Simulation summary

smirnite (Bi2O2(TeO3))
functional: HSE06 hybrid DFT
minimum direct CB1–CB2 splitting near the CBM (HSE06, up to 5 eV): 0.61 eV
mean conduction-band effective mass parallel to the layers from HSE06: 0.654 m₀

Tb2SnS5 (Pbam)
functional: HSE06 hybrid DFT
remark: without spin-orbit coupling
minimum direct CB1–CB2 splitting near the CBM (HSE06, up to 5 eV): 1.13 eV

Ga2Te3 (digallium tritelluride) (Cc)
functional: HSE06 hybrid DFT
minimum direct CB1–CB2 splitting near the CBM (HSE06, up to 5 eV): 0.06 eV

LaCdAsO (P4/nmm), carriers: electrons
functional: HSE06 hybrid DFT
minimum direct CB1–CB2 splitting near the CBM (HSE06, up to 5 eV): 0.06 eV

BaInGeF (P3m1)
functional: HSE06 hybrid DFT
minimum direct CB1–CB2 splitting near the CBM (HSE06, up to 5 eV): 1.33 eV

BaSnS2 (P21/c)
functional: HSE06 hybrid DFT
minimum direct CB1–CB2 splitting near the CBM (HSE06, up to 5 eV): 0.38 eV

cubic GeTe (Fm-3m)
functional: HSE06 hybrid DFT
minimum direct CB1–CB2 splitting near the CBM (HSE06, up to 5 eV): 0.15 eV

AgZn3GaS5 (P1)
functional: HSE06 hybrid DFT
minimum direct CB1–CB2 splitting near the CBM (HSE06, up to 5 eV): 0.97 eV